Calculated properties

Compound, System, Method, Remark, Calculated reaction energy of the conversion reaction [eV]
"m-HfO₂(1̄11), clean surface", "reaction Hf* + 2 AlCl3(g) → [2 Al in Hf's place, with 2 Cl adsorbed]* + HfCl4(g) at a top Hf atom (originally bonded to 6 O), 1.31 nm^2 surface supercell", r2SCAN+rVV10, not checked against measurements, -3.17